Relaxed structures from a DFT study of As on Al's site near the interface of Al2O3 on cation-terminated In0.5Ga0.5As(001)

They can include metastable forms and reference structures, such as a clean host or a free molecule. Learned potentials proposed many of the starting structures, and made any amorphous part.

A periodic cell (Al57As49Ga28H2In28O98), relaxed in r2SCAN:
262
Lattice="11.849 0 0 0 11.7451 0 0.4268 0.5867 31.418" pbc="T T T"
In 6.551 5.643 0.033
In 0.472 0.139 0.07
Ga 9.113 3.145 0.106
O 7.894 10.623 0.132
Ga 2.675 3.322 0.25
In 11.44 6.628 0.279
In 6.148 0.079 0.476
Ga 2.924 9.194 0.871
Ga 8.985 9.302 0.852
As 4.405 4.747 1.518
As 7.669 1.826 1.668
As 10.277 4.723 1.664
As 1.7 1.678 1.836
As 1.569 7.477 1.826
As 7.557 7.481 1.751
As 10.566 10.794 1.891
As 4.446 10.639 2.024
In 0.063 3.224 3.121
In 5.938 3.275 3.08
Ga 9.039 0.373 3.228
Ga 3.124 6.085 3.184
Ga 8.901 6.078 3.244
In 6.016 8.96 3.289
In 0.098 9.117 3.311
Ga 3.021 0.351 3.401
As 1.712 4.633 4.625
As 7.66 10.535 4.619
As 4.481 1.798 4.717
As 10.331 1.839 4.717
As 7.541 4.628 4.692
As 4.353 7.585 4.733
As 10.318 7.569 4.67
As 1.703 10.541 4.791
In 6.054 0.233 6.119
Ga 3.053 3.211 6.149
In 0.113 6.114 6.102
Ga 8.976 9.064 6.123
In 11.904 0.299 6.16
Ga 8.937 3.22 6.179
In 5.99 6.124 6.169
Ga 3.04 9.069 6.222
As 1.689 1.744 7.619
As 7.608 1.709 7.63
As 4.397 4.654 7.636
As 10.344 4.674 7.603
As 1.665 7.577 7.632
As 7.603 7.613 7.606
As 4.439 10.544 7.621
As 10.324 10.526 7.604
Ga 8.971 0.234 9.081
Ga 3.054 0.26 9.065
In 5.995 3.171 9.086
In 11.915 3.188 9.088
Ga 3.033 6.112 9.081
Ga 8.981 6.139 9.053
In 11.896 9.042 9.078
In 6 9.057 9.095
As 1.656 4.673 10.549
As 7.619 4.663 10.511
As 4.412 7.55 10.543
As 1.666 10.524 10.499
As 4.411 1.702 10.563
As 10.336 1.691 10.554
As 10.325 7.561 10.572
As 7.607 10.514 10.553
Ga 3.002 9.023 11.929
In 6.052 0.262 12.03
Ga 3.023 3.194 11.972
Ga 8.962 3.188 11.979
In 6.046 6.109 12.019
Ga 8.933 9.016 12.011
In 11.937 11.955 12.019
In 11.924 6.104 12.072
As 4.403 10.45 13.349
As 1.666 1.744 13.439
As 4.424 4.626 13.433
As 7.622 1.775 13.497
As 10.326 4.587 13.504
As 1.659 7.637 13.499
As 10.294 10.476 13.453
As 7.618 7.552 13.55
Ga 3.069 11.944 14.733
Ga 3.08 6.124 14.847
Ga 9.028 0.284 14.897
In 5.914 9.023 14.916
In 11.852 3.068 15.011
In 5.938 3.165 14.993
Ga 8.957 5.999 15.005
In 11.789 8.99 14.994
As 1.734 4.619 16.226
As 1.592 10.649 16.184
As 7.521 10.621 16.244
As 4.437 1.462 16.325
As 4.415 7.503 16.435
As 7.625 4.49 16.491
As 10.428 1.477 16.564
As 10.344 7.409 16.55
Ga 3.039 3.025 17.549
Ga 2.793 9.007 17.482
Ga 8.761 8.995 17.55
In 6.314 6.289 17.815
In 0.416 6.071 17.901
In 6.258 0.408 17.999
Ga 8.922 2.82 17.964
In 0.601 0.37 18.134
O 1.46 7.857 18.15
O 7.418 7.968 18.35
O 4.415 3.72 18.516
O 1.649 2.187 18.629
O 7.891 1.484 18.889
H 9.611 3.764 18.971
O 2.705 10.012 19.047
O 8.683 10.018 19.19
O 0.315 4.776 19.487
O 3.159 6.006 19.739
Al 1.17 8.52 19.738
O 4.837 11.985 19.66
Al 4.42 4.839 19.818
O 5.935 5.831 19.833
Al 7.172 9.043 19.756
O 11.382 9.199 19.835
O 5.515 9.507 19.849
Al 0.881 3.154 19.894
O 11.688 11.659 19.999
Al 10.174 10.567 20.145
Al 4.037 10.367 20.174
As 4.447 1.841 20.461
Al 8.054 1.442 20.714
O 6.202 2.247 20.737
O 11.313 2.463 20.667
O 0.343 7.095 20.712
O 2.484 8.459 20.961
O 9.577 0.444 21.083
O 1.877 3.811 21.172
Al 0.772 5.419 21.168
Al 3.218 6.923 21.167
O 7.393 8.044 21.208
O 4.603 4.034 21.414
Al 6.235 6.692 21.382
O 8.525 3.065 21.452
Al 11.064 8.344 21.455
Al 11.447 0.869 21.584
O 9.656 9.611 21.562
O 3.227 10.647 21.837
Al 10.281 3.329 21.86
Al 6.557 3.673 21.888
O 7.332 11.927 21.872
O 11.093 4.915 22.112
O 4.68 7.032 22.099
O 4.363 1.098 22.172
O 1.322 1.057 22.318
O 6.947 5.37 22.34
O 2.287 5.953 22.359
Al 3.04 4.248 22.519
O 9.954 7.375 22.49
Al 8.543 8.531 22.542
Al 2.215 9.299 22.5
O 0.412 9.136 22.561
Al 6.016 0.929 22.738
Al 9.033 11.436 22.773
Al 2.827 12.047 22.906
O 10.921 11.517 23.041
O 11.041 2.381 23.183
O 6.498 2.601 23.29
Al 10.433 5.966 23.399
Al 1.045 2.156 23.744
O 1.667 3.803 23.749
O 2.951 8.239 23.718
O 8.53 9.962 23.708
O 4.212 4.795 23.761
Al 3.745 6.598 23.848
O 7.618 7.651 23.849
Al 11.853 10.307 23.845
O 8.871 1.166 23.896
Al 7.453 5.926 23.967
O 1.845 10.488 24.082
O 9.083 5.13 24.167
O 2.893 1.339 24.347
O 6.257 12.166 24.436
O 11.785 6.388 24.462
Al 7.389 1.794 24.58
Al 10.351 1.681 24.847
Al 1.217 5.166 24.805
O 5.184 6.819 24.869
Al 8.156 8.929 25.13
O 12.134 1.453 25.176
O 6.891 4.833 25.219
Al 2.44 9.114 25.155
O 11.042 9.594 25.227
Al 5.102 4.824 25.288
O 2.646 5.998 25.346
O 6.354 9.541 25.429
O 9.476 7.6 25.583
Al 8.615 4.153 25.702
Al 11.42 7.803 25.702
O 10.293 3.355 25.771
Al 3.755 1.551 25.889
Al 6.12 11.217 25.934
O 7.878 2.542 26.038
O 4.697 3.112 25.991
Al 5.374 8.18 25.966
O 9.774 0.519 26.247
O 1.262 8.38 26.217
O 3.738 8.879 26.299
O 1.046 4.36 26.383
O 4.619 11.875 26.56
O 8.596 9.732 26.708
Al 10.295 10.53 26.693
Al 0.778 1.084 26.804
O 4.57 5.405 26.988
O 2.427 1.544 27.109
Al 11.431 3.689 27.117
Al 2.651 5.153 27.072
O 11.167 6.613 27.063
Al 9.403 6.683 27.076
O 6.597 7.503 27.128
O 12.128 11.21 27.051
O 8.786 5.055 27.248
O 6.987 12.085 27.248
Al 8.504 1.303 27.36
Al 2.613 8.141 27.626
Al 4.894 3.706 27.757
O 11.583 2.082 27.859
O 1.937 6.501 28.031
Al 7.651 8.858 28.054
O 3.13 3.845 28.242
Al 5.633 6.366 28.179
O 10.837 9.483 28.206
O 4.191 7.605 28.427
Al 5.435 12.162 28.38
O 4.937 2.138 28.499
O 8.841 2.692 28.519
O 6.322 4.646 28.502
Al 12.123 6.23 28.461
O 8.883 7.48 28.494
O 6.082 9.749 28.456
Al 12.23 10.447 28.609
Al 8.061 4.245 28.723
O 11.738 4.522 28.721
O 1.969 9.562 28.713
Al 3.096 1.996 28.762
O 9.268 12.073 28.815
Al 10.601 1.42 29.226
O 3.723 11.943 29.154
Al 5.212 8.609 29.449
Al 10.015 8.504 29.468
O 8.461 9.532 29.53
O 11.446 7.213 29.689
O 11.774 11.788 29.724
O 6.196 7.153 29.787
Al 3.035 10.516 29.779
Al 8.092 11.192 29.785
O 1.729 2.157 29.922
O 6.536 12.063 29.852
Al 0.65 3.562 30.038
O 8.363 4.766 30.442
O 10.91 2.682 30.578
O 4.196 9.427 30.598
H 4.138 3.257 30.7
O 1.503 4.67 31.09
O 10.475 8.838 31.191
O 2.153 10.81 31.271

A periodic cell (Al57As49Ga28H2In28O98), relaxed in r2SCAN:
262
Lattice="11.849 0 0 0 11.7451 0 0.4268 0.5867 31.418" pbc="T T T"
In 6.551 5.621 0.032
In 0.47 0.12 0.061
Ga 9.116 3.13 0.107
O 7.9 10.61 0.126
Ga 2.677 3.304 0.244
In 11.449 6.609 0.279
In 6.153 0.065 0.465
Ga 8.991 9.285 0.847
Ga 2.925 9.179 0.867
As 4.404 4.732 1.517
As 7.672 1.81 1.667
As 10.281 4.709 1.663
As 7.56 7.467 1.746
As 1.701 1.661 1.829
As 1.573 7.465 1.829
As 10.569 10.778 1.889
As 4.449 10.627 2.015
In 0.07 3.211 3.12
In 5.943 3.262 3.081
Ga 9.043 0.36 3.228
Ga 3.129 6.075 3.186
Ga 8.906 6.068 3.243
In 6.022 8.951 3.285
In 0.102 9.107 3.314
Ga 3.027 0.34 3.397
As 1.716 4.623 4.627
As 7.663 10.525 4.62
As 4.486 1.787 4.717
As 10.335 1.829 4.715
As 7.546 4.619 4.691
As 4.359 7.578 4.732
As 10.323 7.559 4.672
As 1.71 10.533 4.791
In 6.061 0.226 6.123
In 0.12 6.107 6.108
Ga 8.982 9.056 6.125
In 11.912 0.293 6.161
Ga 3.06 3.202 6.151
Ga 8.944 3.213 6.18
In 5.999 6.118 6.169
Ga 3.049 9.063 6.224
As 1.696 1.738 7.622
As 7.617 1.704 7.634
As 4.405 4.649 7.636
As 10.351 4.666 7.608
As 1.675 7.572 7.636
As 7.61 7.607 7.609
As 4.447 10.537 7.627
As 10.331 10.522 7.605
Ga 8.982 0.231 9.086
Ga 3.062 0.257 9.07
In 6.006 3.172 9.09
In 11.927 3.184 9.095
Ga 3.046 6.108 9.085
Ga 8.99 6.136 9.059
In 11.906 9.041 9.081
In 6.012 9.053 9.103
As 7.628 4.663 10.52
As 1.675 10.522 10.506
As 4.419 1.705 10.564
As 10.348 1.686 10.562
As 1.668 4.673 10.555
As 4.425 7.544 10.551
As 10.336 7.561 10.575
As 7.621 10.51 10.561
Ga 3.012 9.018 11.934
In 6.061 0.265 12.028
Ga 3.036 3.197 11.98
Ga 8.978 3.192 11.984
In 6.06 6.11 12.038
Ga 8.951 9.014 12.022
In 11.948 11.952 12.033
In 11.94 6.111 12.076
As 4.412 10.452 13.343
As 1.677 1.749 13.448
As 7.634 1.778 13.493
As 4.43 4.63 13.452
As 10.342 4.6 13.509
As 1.668 7.641 13.513
As 10.319 10.46 13.472
As 7.641 7.551 13.567
Ga 3.078 11.939 14.733
Ga 9.036 0.28 14.883
Ga 3.086 6.134 14.866
In 5.931 9.036 14.911
In 11.872 3.092 15.016
In 5.958 3.167 15
Ga 8.996 6.013 15.036
In 11.807 8.977 15.041
As 7.542 10.626 16.243
As 1.604 10.667 16.208
As 4.458 1.453 16.31
As 1.756 4.62 16.262
As 4.433 7.523 16.437
As 10.415 1.505 16.539
As 7.641 4.504 16.495
As 10.387 7.386 16.622
Ga 2.804 9.009 17.489
Ga 3.086 3.018 17.554
Ga 8.787 9.01 17.563
In 6.342 6.321 17.804
In 6.272 0.417 17.994
Ga 8.93 2.845 17.965
In 0.519 6.041 18.025
In 0.558 0.44 18.101
O 1.448 7.886 18.156
O 7.446 7.986 18.362
O 4.516 3.699 18.462
O 1.673 2.196 18.602
O 7.894 1.516 18.892
H 9.676 3.763 18.964
O 2.653 9.975 19.102
O 8.648 10.07 19.186
O 3.313 6.01 19.587
O 4.84 11.955 19.641
O 0.585 4.749 19.674
Al 1.162 8.665 19.699
Al 4.539 4.818 19.767
O 6.038 5.829 19.82
Al 7.157 9.055 19.761
O 11.362 9.317 19.814
O 5.482 9.46 19.831
Al 1.062 3.078 20.025
O 11.656 11.745 19.972
Al 10.138 10.649 20.128
Al 4.041 10.368 20.168
As 4.466 1.856 20.439
O 12.016 7.174 20.611
Al 8.048 1.453 20.722
O 11.386 2.517 20.722
O 6.246 2.166 20.822
O 2.397 8.364 20.968
O 9.582 0.496 21.094
Al 3.181 6.84 21.058
O 2.29 3.216 21.208
Al 0.551 5.601 21.224
O 7.351 8.071 21.234
O 4.749 4.055 21.373
Al 6.219 6.686 21.384
Al 10.999 8.436 21.425
O 8.526 3.089 21.456
O 9.599 9.661 21.539
Al 11.432 0.886 21.607
O 3.228 10.591 21.833
Al 10.278 3.334 21.876
Al 6.592 3.694 21.892
O 7.355 11.902 21.886
O 4.346 1.083 22.138
O 10.996 4.962 22.15
O 2.157 5.776 22.093
O 4.609 6.963 22.068
O 1.268 0.938 22.373
O 6.947 5.402 22.377
Al 3.056 4.153 22.465
O 9.94 7.438 22.509
O 0.385 9.161 22.531
Al 2.194 9.25 22.485
Al 8.508 8.56 22.554
Al 6.024 0.972 22.682
Al 9.014 11.444 22.785
Al 2.831 12.021 22.878
O 10.88 11.511 23.065
O 11.03 2.373 23.188
O 6.495 2.629 23.307
Al 10.355 6.032 23.462
Al 1.062 2.129 23.738
O 1.628 3.803 23.709
O 4.181 4.779 23.72
O 2.895 8.143 23.691
O 8.529 9.972 23.729
Al 3.808 6.585 23.836
Al 11.855 10.314 23.844
O 8.85 1.178 23.905
O 7.618 7.67 23.877
Al 7.373 5.955 24.023
O 1.856 10.423 24.086
O 9.031 5.168 24.22
O 2.883 1.322 24.324
O 6.223 12.176 24.404
O 11.786 6.391 24.451
Al 7.363 1.793 24.587
Al 10.346 1.669 24.84
Al 1.208 5.147 24.791
O 5.251 6.799 24.823
Al 8.172 8.932 25.142
Al 2.434 9.048 25.136
O 12.132 1.449 25.176
O 6.854 4.79 25.235
O 11.056 9.584 25.23
Al 5.075 4.74 25.264
O 2.659 5.969 25.313
O 6.36 9.535 25.432
O 9.496 7.589 25.583
Al 8.592 4.139 25.708
Al 11.426 7.799 25.714
O 10.277 3.346 25.767
Al 3.737 1.508 25.873
Al 6.107 11.216 25.895
O 4.673 3.071 25.972
Al 5.4 8.159 25.953
O 7.86 2.525 26.055
O 9.774 0.503 26.24
O 1.268 8.351 26.229
O 3.748 8.813 26.263
O 1.046 4.344 26.369
O 4.605 11.84 26.545
O 8.608 9.713 26.721
Al 10.304 10.519 26.696
Al 0.768 1.07 26.802
O 4.57 5.377 26.957
O 2.422 1.517 27.102
Al 11.426 3.675 27.105
Al 2.651 5.127 27.056
O 11.173 6.585 27.06
Al 9.41 6.66 27.073
O 6.609 7.475 27.116
O 12.125 11.197 27.053
O 6.977 12.062 27.224
O 8.777 5.037 27.254
Al 8.498 1.277 27.35
Al 2.621 8.114 27.62
Al 4.893 3.679 27.744
O 11.577 2.07 27.855
O 1.945 6.473 28.021
Al 7.66 8.835 28.06
O 3.133 3.82 28.227
Al 5.637 6.337 28.162
O 10.848 9.46 28.206
O 4.198 7.578 28.417
Al 5.438 12.133 28.367
O 4.939 2.11 28.48
O 8.851 2.663 28.525
O 6.317 4.616 28.489
Al 12.131 6.207 28.459
O 8.893 7.46 28.491
O 6.091 9.716 28.463
Al 12.235 10.432 28.61
Al 3.098 1.969 28.75
Al 8.058 4.216 28.724
O 11.742 4.502 28.713
O 1.978 9.542 28.702
O 9.264 12.043 28.799
O 3.73 11.917 29.144
Al 10.582 1.414 29.216
Al 5.217 8.576 29.45
Al 10.026 8.483 29.468
O 8.47 9.506 29.537
O 11.459 7.194 29.687
O 11.766 11.777 29.718
O 6.201 7.119 29.775
Al 3.043 10.492 29.772
Al 8.096 11.167 29.781
O 6.542 12.042 29.838
O 1.735 2.137 29.913
Al 0.651 3.54 30.03
O 8.358 4.741 30.44
O 10.91 2.667 30.574
O 4.197 9.397 30.594
H 4.145 3.244 30.695
O 1.505 4.65 31.079
O 10.485 8.819 31.19
O 2.156 10.792 31.26

A periodic cell (Al57As49Ga28H2In28O98), relaxed in r2SCAN:
262
Lattice="11.849 0 0 0 11.7451 0 0.4268 0.5867 31.418" pbc="T T T"
In 6.546 5.642 0.034
In 0.466 0.132 0.068
Ga 9.109 3.145 0.106
O 7.897 10.627 0.129
Ga 2.675 3.324 0.247
In 11.44 6.63 0.281
In 6.148 0.083 0.465
Ga 2.92 9.194 0.87
Ga 8.987 9.303 0.852
As 4.398 4.756 1.515
As 7.664 1.831 1.665
As 10.273 4.728 1.66
As 7.552 7.488 1.746
As 1.694 1.683 1.829
As 1.565 7.484 1.831
As 10.564 10.799 1.891
As 4.442 10.648 2.013
In 0.063 3.235 3.121
In 5.936 3.286 3.08
Ga 9.037 0.384 3.228
Ga 3.123 6.097 3.187
Ga 8.9 6.091 3.242
In 6.015 8.975 3.285
In 0.098 9.13 3.317
Ga 3.021 0.364 3.396
As 1.71 4.647 4.624
As 7.656 10.552 4.617
As 4.479 1.812 4.714
As 10.328 1.854 4.714
As 7.538 4.645 4.688
As 4.351 7.603 4.73
As 10.314 7.585 4.669
As 1.703 10.56 4.79
In 6.056 0.254 6.121
Ga 3.053 3.228 6.149
In 0.116 6.136 6.103
Ga 8.975 9.086 6.124
In 11.905 0.321 6.161
Ga 8.937 3.242 6.178
In 5.993 6.146 6.168
Ga 3.041 9.091 6.223
As 7.607 1.736 7.629
As 1.688 1.767 7.619
As 4.396 4.678 7.63
As 10.348 4.697 7.6
As 1.662 7.606 7.633
As 7.602 7.638 7.605
As 4.438 10.568 7.621
As 10.32 10.554 7.603
Ga 8.992 6.17 9.05
Ga 3.054 0.286 9.067
Ga 8.974 0.27 9.085
In 5.996 3.202 9.088
In 11.92 3.215 9.092
Ga 3.036 6.141 9.077
In 6.002 9.085 9.099
In 11.894 9.075 9.083
As 1.662 4.706 10.548
As 7.631 4.693 10.499
As 4.411 7.576 10.541
As 7.609 10.55 10.549
As 1.663 10.558 10.504
As 4.407 1.736 10.562
As 10.342 1.725 10.562
As 10.327 7.594 10.576
Ga 2.991 9.043 11.929
In 6.052 0.3 12.024
In 11.946 0.252 12.036
Ga 3.028 3.234 11.979
Ga 8.974 3.237 11.985
In 6.072 6.151 12.005
Ga 8.938 9.062 12.015
In 11.94 6.144 12.075
As 4.384 10.493 13.328
As 4.463 4.658 13.42
As 1.653 1.812 13.467
As 7.629 1.813 13.484
As 10.306 4.676 13.512
As 7.619 7.599 13.542
As 1.65 7.682 13.521
As 10.321 10.497 13.461
Ga 3.047 11.968 14.726
Ga 3.124 6.175 14.811
Ga 9.019 0.301 14.867
In 5.921 9.088 14.884
In 11.775 3.127 15.017
In 5.965 3.2 15.004
Ga 9.031 6.159 15.069
In 11.721 8.956 15.067
As 1.842 4.55 16.153
As 7.55 10.632 16.234
As 1.552 10.693 16.177
As 4.509 1.413 16.295
As 4.421 7.575 16.424
As 7.664 4.544 16.47
As 10.382 1.524 16.554
As 10.446 7.37 16.712
Ga 3.114 2.937 17.502
Ga 8.814 8.995 17.52
Ga 2.796 9.099 17.475
In 6.352 6.351 17.758
In 6.309 0.388 17.998
Ga 8.912 2.884 17.973
In 0.545 0.461 18.091
O 1.48 7.913 18.167
In 1.503 5.874 18.258
O 7.44 8.007 18.334
O 4.45 3.79 18.412
O 1.694 2.197 18.617
O 7.89 1.53 18.898
H 9.648 3.772 19.001
O 2.644 10.033 19.103
O 8.641 10.082 19.167
O 3.249 6.022 19.587
Al 1.138 8.679 19.708
Al 7.158 9.066 19.733
O 4.868 11.956 19.657
O 0.678 4.716 19.766
Al 4.549 4.834 19.757
O 5.979 5.906 19.79
O 11.345 9.317 19.818
O 5.475 9.458 19.822
O 11.641 11.749 19.962
Al 1.107 3.03 20.087
Al 10.119 10.651 20.113
Al 4.042 10.378 20.169
As 4.485 1.859 20.418
Al 8.047 1.467 20.723
O 12.059 7.199 20.672
O 6.255 2.192 20.824
O 11.402 2.518 20.753
O 2.417 8.399 20.957
O 9.576 0.508 21.097
Al 3.155 6.862 21.102
O 7.348 8.089 21.22
O 2.357 3.117 21.257
Al 0.516 5.615 21.27
O 4.756 4.098 21.357
Al 6.215 6.711 21.373
Al 10.996 8.453 21.436
O 8.523 3.1 21.47
O 9.591 9.678 21.539
Al 11.418 0.871 21.604
O 3.236 10.612 21.841
Al 10.272 3.335 21.891
Al 6.601 3.71 21.898
O 7.348 11.917 21.886
O 4.347 1.113 22.119
O 2.16 5.753 22.093
O 4.601 6.96 22.061
O 10.965 4.972 22.169
O 1.246 0.925 22.385
O 6.943 5.424 22.364
Al 3.063 4.134 22.483
O 9.935 7.457 22.515
Al 8.499 8.577 22.546
O 0.386 9.196 22.526
Al 2.193 9.278 22.49
Al 6.02 0.988 22.683
Al 9.005 11.455 22.787
Al 2.835 12.055 22.862
O 10.865 11.522 23.074
O 11.019 2.39 23.211
O 6.485 2.646 23.311
Al 10.329 6.054 23.48
Al 1.041 2.134 23.739
O 1.611 3.809 23.709
O 4.182 4.774 23.728
O 2.884 8.138 23.679
O 8.518 9.985 23.727
O 8.838 1.188 23.91
Al 3.798 6.58 23.855
O 7.61 7.685 23.871
Al 11.854 10.334 23.852
Al 7.344 5.973 24.026
O 1.855 10.423 24.098
O 9.008 5.185 24.229
O 2.884 1.337 24.317
O 6.209 12.19 24.403
O 11.777 6.4 24.451
Al 7.352 1.804 24.592
Al 10.335 1.679 24.85
Al 1.192 5.152 24.796
O 5.257 6.808 24.81
Al 8.166 8.944 25.138
Al 2.426 9.043 25.134
O 12.124 1.451 25.182
O 6.842 4.793 25.235
O 11.05 9.595 25.231
Al 5.07 4.724 25.272
O 2.65 5.973 25.307
O 6.353 9.545 25.427
O 9.491 7.597 25.577
Al 8.581 4.151 25.713
Al 11.419 7.81 25.717
O 10.267 3.359 25.775
Al 3.729 1.507 25.874
Al 5.398 8.166 25.947
Al 6.1 11.224 25.895
O 4.669 3.067 25.979
O 7.851 2.536 26.058
O 9.765 0.513 26.245
O 1.261 8.353 26.23
O 3.741 8.804 26.257
O 1.039 4.35 26.373
O 4.596 11.841 26.545
O 8.6 9.722 26.718
Al 10.295 10.53 26.699
Al 0.76 1.077 26.808
O 4.56 5.382 26.951
O 2.415 1.523 27.102
Al 11.417 3.684 27.112
Al 2.642 5.131 27.061
O 11.164 6.593 27.061
Al 9.4 6.671 27.072
O 6.6 7.482 27.112
O 12.117 11.204 27.057
O 6.969 12.072 27.222
O 8.761 5.052 27.256
Al 8.489 1.291 27.357
Al 2.614 8.119 27.622
Al 4.885 3.683 27.753
O 11.569 2.078 27.858
O 1.936 6.479 28.019
Al 7.648 8.847 28.059
O 3.126 3.825 28.228
Al 5.627 6.346 28.162
O 10.838 9.47 28.206
O 4.188 7.582 28.42
Al 5.431 12.134 28.369
O 4.931 2.113 28.484
O 8.833 2.677 28.526
O 6.304 4.626 28.492
Al 12.121 6.218 28.463
O 8.884 7.475 28.488
O 6.074 9.725 28.453
Al 12.227 10.438 28.613
Al 8.046 4.23 28.728
O 11.735 4.512 28.716
O 1.97 9.547 28.702
Al 3.091 1.972 28.753
O 9.259 12.058 28.804
O 3.72 11.921 29.143
Al 10.583 1.417 29.224
Al 5.207 8.586 29.448
Al 10.014 8.496 29.469
O 8.456 9.519 29.535
O 11.449 7.208 29.688
O 11.763 11.783 29.722
O 6.198 7.134 29.77
Al 3.033 10.498 29.774
Al 8.092 11.18 29.787
O 6.534 12.047 29.839
O 1.726 2.144 29.912
Al 0.646 3.55 30.034
O 8.35 4.759 30.44
O 10.904 2.677 30.575
O 4.189 9.405 30.595
H 4.139 3.258 30.697
O 1.502 4.664 31.075
O 10.477 8.839 31.188
O 2.148 10.803 31.26
